At the PET-OMAD-S (machine-learned potential) level, NiRhAl2 in P4/mmm shows an E_mix (ref. NiAl and RhAl, both Pm-3m) of 31.18 meV/atom.